First-principles data

According to r2SCAN meta-GGA, the Cl-Cl pair (Cl on Cu's site) in Cu (space group Fm-3m) (108-site supercell, 3.19 Å apart, on lattice sites 3.57 Å apart, sharing 4 host neighbours) has a displacement of Cl off the lattice site (the higher of its 2 distinct values) of 0.32 Å.